Task: estimate the ωB97M-V//ωB97X-D3(BJ) result for gaseous SiHMe(OEt)2 (name: diethoxy(methyl)silane (DEMS)) (remark: not checked against measurements).
Answer: first vertical ionization energy 10.16 eV and AIE 9.41 eV

Task: estimate the r2SCAN-D4//PBE0-D3(BJ) result for the gas-phase reaction Si(NEtMe)4 + H2O → Si(NEtMe)3(OH) + HNEtMe (remark: not checked against measurements; the barrier from the reactants' complex may be much higher).
Answer: one-step barrier height in enthalpy at 298 K with respect to the free reactants 96.0 kJ/mol

Task: estimate the r2SCAN+rVV10 result for the reaction N-AlMe(OiPr)* + H → N-Al(OiPr)* + CH4 (ligand's removal by a hydrogen atom; following N-H* + AlMe2(OiPr) → N-AlMe(OiPr)* + CH4; the grafted Al is bonded to one N and one NH2 of the surface) on AlN(10-10) surface with every top-layer Al capped by one NH2 and every top-layer N capped by one H (surface supercell of 0.93 nm²) (remark: not checked against measurements).
Answer: transition-state energy relative to the adsorbed state 0.90 eV, apparent activation energy (TS relative to the separated reactants) 0.64 eV and reverse activation energy from the adsorbed products 2.08 eV

Q: What does r²SCAN give for an O atom (bonded to 3 In; 3.55 Å from the defect) at an O vacancy holding one H (charge -1; as H on metal; the missing O was bonded to 3 In and 1 Ga; nearest metals In at 1.7 Å, Ga at 2.2 Å, In at 2.2 Å, Ga at 2.5 Å and Ga at 3.5 Å) in amorphous In-Ga-O with In:Ga = 2:1 (remark: not checked against measurements; a learned potential made the glass; metals trap two of the electrons, and in HSE06 such forms are almost never as stable as charge +1; without the cell's charged background, about 0.2 eV higher per unit of positive charge; with the core hole its sign may differ)?
A: The initial-state O 1s core-level binding energy shift relative to the O average in the defect-free film is -0.29 eV and the initial-state O 1s core-level binding energy shift relative to the same atom in the defect-free structure is 0.09 eV.

Q: What does B3LYP-D4/C-PCM give for native-oxide Si-H bond rupture by NH3 in aqueous media (Si(OSiH3)3-H cluster model of the oxide on silicon) (1 M etchant, 3 more waters treated explicitly, associative channel) (remark: this method missed its lab check)?
A: The Gibbs energy change at 25 °C on going from the structure at the foot of the ωB97M-V barrier to the one at its top is 152.5 kJ/mol.

Task: estimate the BEEF-vdW on rescaled rev-vdW-DF2 geometries result for Ta_W in W(100) (site depth 3.1 Å) (remark: the same calculation in rev-vdW-DF2 missed its lab check on pure metals).
Answer: substitution energy E_sub (Ta on the W site, elemental solid reference states) -0.43 eV and ΔE_seg (this site minus the equivalent site at 4.6 Å depth) -0.16 eV

Q: What does B2GP-PLYP-D3(BJ)//ωB97X-D3(BJ) give for e + GaCl2I → I + GaCl2+ + 2e (dissociative ionization, gas phase) (remark: not checked against measurements)?
A: The thermodynamic threshold (T = 0 K) is 11.05 eV.

Task: estimate the r²SCAN result for the 13 O atoms (those within 4 Å of the defect) at an O vacancy (charge +2; the missing O was bonded to 1 In, 1 Ga and 2 Zn; nearest metals Ga at 2.0 Å, Zn at 2.1 Å, Zn at 2.6 Å, In at 2.7 Å and Zn at 3.2 Å) in amorphous 1:1:4 indium-gallium-zinc oxide (remark: not checked against measurements; a learned potential made the glass; includes a lasting rearrangement of the glass; without the cell's charged background, about 0.2 eV higher per unit of positive charge).
Answer: average initial-state O 1s BE shift vs. the same atoms in the defect-free cell 0.15 eV

Task: estimate the PBEsol on HSE06 geometries result for Ni incorporated on the Si sublattice (NiSi) in 4H-SiC (4H polytype, charge +1, spin 1/2, on the hexagonal site of Si, about Cs symmetry, nucleus: C with 3 Si at 1.90 to 1.91 Å and 1 Ni at 1.93 Å, 1.93 Å from the atom with the most spin).
Answer: A_iso(¹³C) -0.42 MHz, axial component b of the carbon-13 hyperfine tensor (A∥ = a + 2b) -1.80 MHz and net unpaired spin inside the atomic Voronoi polyhedron 0.026 electrons

Q: What does r2SCAN on r2SCAN+rVV10 geometries give for a C atom (in C2H5S; bonded to 3 H and C) of reacted EtSH (split into C2H5S (on La) and H (on O)) on hydroxyl-terminated hexagonal La2O3(0001) with a surface OH density of 10.0 nm⁻² (adsorbed at an areal density of 0.83/nm²) (remark: one of several forms of this termination; the surface is metastable, as it has a lower form; other products may be lower; a little less sure, as it converged slowly)?
A: The Bader charge of C with the core hole (hole charge included) is -1.09 e and the extra electrons in the adsorbate's Bader volumes with the core hole relative to the ground state (overestimate of charge transfer) is 0.11.

Task: estimate the transition-state theory with Eckart tunneling on ωB97M-V//ωB97X-D3(BJ) result for the gas-phase oxidative addition Pt(acac)2 + SiH4 → PtH(SiH3)(acac)2 (acac: acetylacetonate) (remark: this method missed its lab check on rates; may be far slower at low pressure).
Answer: log10 of the fraction of collisions leading to reaction at 100 °C (high-pressure limit) -18.3, log10 of the fraction of collisions leading to reaction at 200 °C (high-pressure limit) -15.0, log10 of the fraction of collisions leading to reaction at 300 °C (high-pressure limit) -12.9 and log10 of the fraction of collisions leading to reaction at 400 °C (high-pressure limit) -11.4

Q: What does LDA give for Ga,Ta-codoped polar orthorhombic ZrO2 (Pca2₁) with 12.5% Ga and 12.5% Ta on the cation sites (no applied stress, one SQS realization with cell contents Zr24Ga4Ta4O64) (remark: not checked against measurements)?
A: The unit-cell parameter a is 5.213 angstrom, the b-axis lattice parameter is 4.958 angstrom and the c-axis length is 4.991 angstrom.

Q: What does r2SCAN + T-matrix and Boltzmann transport give for a Cu interstitial defect (Cu_i) in periclase (MgO) (net charge +1 per defect, number density 1 x 10^20/cm^3, scattering by free charge carriers excluded) (remark: this method missed its lab check on dopants that give free carriers; the defect's scattering is probably a little low; rough, as an atom is too loosely held to be harmonic)?
A: The average phonon-defect scattering rate at 2 THz due to force-constant changes only is 1200 ns⁻¹, the average phonon-defect scattering rate at 3 THz due to force-constant changes only is 570 ns⁻¹, the average phonon-defect scattering rate at 4 THz due to force-constant changes only is 310 ns⁻¹, the average phonon-defect scattering rate at 6 THz due to force-constant changes only is 320 ns⁻¹, the average phonon-defect scattering rate at 8 THz due to force-constant changes only is 180 ns⁻¹ and the average phonon-defect scattering rate at 12 THz due to force-constant changes only is 290 ns⁻¹.

Q: What does LAK on r2SCAN geometries give for an O atom (bonded to 4 In; 3.02 Å from the defect) (the lower in coupling of 2 such) at an O vacancy (charge +2; the missing O was bonded to 4 In; nearest metals In at 2.1 Å, In at 2.3 Å, In at 2.7 Å, In at 2.9 Å and In at 3.2 Å) in amorphous In-Ga-Zn oxide (In:Ga:Zn = 10:1:1) (remark: such values missed their lab check; a learned potential made the glass)?
A: The ¹⁷O quadrupolar coupling constant C_Q is -2.34 MHz.

Q: What does LDA give for a (001)-oriented rock-salt MgO/BeO superlattice (3 and 1 cation planes in turn, stress-free, space group Pmc21, pseudocubic axes a ≤ b, single domain at 0 K and fixed strain) (remark: not checked against measurements; functionals disagree over twofold along one direction; functionals give different space groups; r2SCAN+rVV10 misses the rise in permittivity seen in real (Be,Mg)O films)?
A: The avg. static dielectric constant κ is 18.1, the out-of-plane static relative permittivity is 34.6, the a-axis static dielectric constant is 9.74, the static dielectric constant along b is 9.93 and the static relative permittivity along the c axis is 34.6.

Q: What does r2SCAN+rVV10 give for an antipolar Pbca HfO2 (210) slab in vacuum (7 cation layers) (hkl relative to a 10.0 Å × 5.2 Å × 5.0 Å cell, unpassivated) (remark: not checked against measurements)?
A: The cation Bader charge averaged over cation layer 1 (layer 1 at the face with the higher vacuum level) is 2.58 e, the cation Bader charge averaged over cation layer 2 (layer 1 at the face with the higher vacuum level) is 2.65 e, the cation Bader charge averaged over cation layer 3 (layer 1 at the face with the higher vacuum level) is 2.66 e, the cation Bader charge averaged over cation layer 4 (layer 1 at the face with the higher vacuum level) is 2.66 e, the cation Bader charge averaged over cation layer 5 (layer 1 at the face with the higher vacuum level) is 2.66 e and the cation Bader charge averaged over cation layer 6 (layer 1 at the face with the higher vacuum level) is 2.65 e.

Task: estimate the r2SCAN+rVV10 result for initially bare Mo(100), after adsorbing 7.6 N per nm² (0.79 nm² cell) (remark: from a provisional projection; r2SCAN+rVV10's magnetism here may be an artefact).
Answer: ⟨ICOHP⟩ of intact Mo–Mo back bonds, before modification, surface Mo sites taking up 1 added N -2.10 eV and final-state average ICOHP of the unbroken back bonds to Mo of surface Mo atoms having 1 added N neighbours -1.81 eV

Q: What does r²SCAN give for an In atom (bonded to 6 O; 2.78 Å from the defect) at interstitial H (charge -1; as H on metal; nearest metals In at 1.8 Å, Ga at 1.9 Å, In at 2.8 Å, In at 3.0 Å and In at 3.2 Å) in amorphous 3:1:1 indium-gallium-zinc oxide (remark: not checked against measurements; a learned potential made the glass; usually not the lowest form at this charge; without the cell's charged background, about 0.2 eV higher per unit of positive charge; with the core hole its sign may differ)?
A: The initial-state In 1s core-level binding energy shift relative to the In average in the defect-free film is -0.42 eV and the initial-state In 1s core-level binding energy shift relative to the same atom in the defect-free structure is 0.08 eV.

Q: What does HSE06 give for Ru incorporated on the B sublattice (RuB) in h-BN (remark: a charge may not be stable)?
A: The lowest stable charge state q is -3 e.

Task: estimate the rev-vdW-DF2 result for Mo(NH2)F6/β-Mo2N(001) (mixed Mo/N termination) (remark: this method missed its lab check).
Answer: formation energy relative to Mo(s), HF(g), NH3(g) and H2(g) -5.84 eV

Task: estimate the r2SCAN+SOC result for LaAuCd (No. 189) (structure optimized with r2SCAN).
Answer: average carrier speed at the Fermi level 4.07 ×10⁵ m/s

Task: estimate the harmonic transition-state theory on r2SCAN+rVV10//rev-vdW-DF2 result for CO* → C* + O* on O-precovered Ru(0001) (11.8 O/nm²) (A = 1.02 nm²) (remark: the same calculation in rev-vdW-DF2 missed its lab check on clean surfaces' barriers).
Answer: log10 of the forward rate coefficient in s⁻¹ at 200 °C -30.8, log10 of the forward rate coefficient in s⁻¹ at 300 °C -23.4, log10 of the forward rate coefficient in s⁻¹ at 400 °C -18.2, log₁₀(k_−1/s⁻¹), reverse step, per site with θ = 1 for each reacting adsorbate, T = 300 °C -2.2 and log10 of the reactive sticking coefficient at 300 °C, neglecting site blocking by the layer -23.8

Q: What does r2SCAN+rVV10 give for the ligand transfer F* + HBr → Br* + HF, which hands Br to a top Zn atom (originally bonded to 4 F and 1 O) on fluorinated wurtzite ZnO(10-10), with 11.9 F per nm² (1.34 nm² cell) (remark: not checked against measurements; the surface is metastable, as it has a lower form)?
A: The pre-reaction adsorption energy, negative for a bound state is -0.44 eV, the reaction energy from the separated reactants to the separated products is -0.71 eV, the reaction energy from the separated reactants to the adsorbed products, before desorption is -1.03 eV and the desorption energy (E_des) of the gas-phase product is 0.32 eV.

Q: What does r2SCAN+rVV10 on rev-vdW-DF2 geometries give for an ordered monolayer of the thiol C10H5F17S (R-SH → RS* + H*, R = 1H,1H,2H,2H-perfluorodecyl, H* on a surface anion) on bare Cu2O(111) (remark: not checked against measurements; a non-stoichiometric surface may be more stable; a small difference, which magnifies errors; at one density or more, includes a rearrangement of the surface)?
A: The reaction energy ΔEr per molecule inserted into the monolayer (from 1.61 to 2.15 molecules/nm², negative if downhill) is -3.5 eV and the reaction energy ΔEr per molecule inserted into the monolayer (from 2.15 to 3.23 molecules/nm², negative if downhill) is -2.3 eV.

Task: estimate the DD-RSH-CAM result for Mg incorporated on the Zr sublattice (MgZr) in ordered Hf0.5Zr0.5O2 (No. 65) (remark: this charge state isn't settled).
Answer: nearest-neighbour Mg–O distance, charge state -2 2.14 angstrom and Mg displacement from the ideal lattice site, charge state -2 0.00 angstrom

Q: What does transition-state theory on optB88-vdW//r2SCAN+rVV10 give for H2O adsorbed on a full inhibitor layer of bis(dimethylamino)dimethylsilane (bound by SiMe2(NMe2)2 + H* → SiC4H12N* + C2H7N; 2.0 per nm²) on amorphous TiO2 with 4.1 OH per nm² (1.46 nm² cell) (remark: r2SCAN+rVV10 missed its lab check on layers' densities and losses; one patch of a glass that a learned potential made)?
A: The molecular desorption activation energy from the local Arrhenius slope at 250 °C is 0.56 eV, the log10[k_des,mol (s⁻¹)] at 150 °C is 10.0, the log10[k_des,mol (s⁻¹)] at 250 °C is 11.3, the log10[k_des,mol (s⁻¹)] at 350 °C is 12.2 and the log10[k_des,mol (s⁻¹)] at 450 °C is 12.8.

Task: estimate the PBEsol on r2SCAN+rVV10 geometries result for a freestanding 6-cation-layer (001) slab cleaved from bulk C2/m β-Ga2O3 (indexed on a 12.2 × 3.0 × 5.8 Å cell, 2×1 cell, with 2 × (O replaced by NH) on each face per 37 Å² cell) (remark: not checked against measurements).
Answer: specific surface energy (mean of both faces, relative to the crystal and free NH3 and H2O at 0 K) 1.63 J/m², energy relative to the bulk β (C2/m) phase and free NH3 and H2O at 0 K 315.1 meV per cation and formation energy per NH replacing one O of the pristine slab, using NH3 and producing H2O (negative if favorable) 0.243 eV

Task: estimate the HSE06 result for a vacancy of N next to interstitial H in Si2N2O (Cmc21) (charge -1, spin 1/2, about C1 symmetry, nucleus: Si with 1 O at 1.65 Å, 2 N at 1.75 to 1.77 Å and 1 Si at 2.52 Å, 3.11 Å from the atom with the most spin) (remark: this charge is never the stable one; the isotropic part lacks core polarization).
Answer: A_iso(²⁹Si) -377 MHz and ²⁹Si dipolar hyperfine coupling T (A∥ = a_iso + 2T) -18.4 MHz

Task: estimate the ωB97M(2)//PBE0-D3(BJ) result for the gas-phase reaction InCl2(NEtMe) → InHCl2 + MeN=CHMe (remark: not checked against measurements).
Answer: ΔH‡_298K for a single step 148.3 kJ/mol

Task: estimate the TASK result for an O vacancy whose neighbors include 2 N in place of 2 O, near the interface of a-HfO2 on a-In2O3 (d_int = 0.6 Å (in a-In2O3, from interface #1)) (remark: one site in one model; the glass itself may hold the carrier; includes a wider rearrangement of the stack; an unsure charge correction; the same calculation in HSE06 missed its lab check).
Answer: trap energy ET − EV for the +2/0 transition, with respect to the a-In2O3 valence band 1.92 eV

Task: estimate the optB88-vdW//rev-vdW-DF2 result for CCHCHCCHC on the Si-terminated (021) facet of TiSi2 in the C49 structure (axis convention a < c < b) (remark: the same calculation in rev-vdW-DF2 missed its lab check).
Answer: E_f (vs. CH4(g), H2(g)) 6.93 eV

Q: What does rev-vdW-DF2 give for C2H5 adsorbed on Al/Co-terminated CoAl(110) (remark: this method missed its lab check)?
A: The E_f (vs. CH4(g), H2(g)) is 0.94 eV.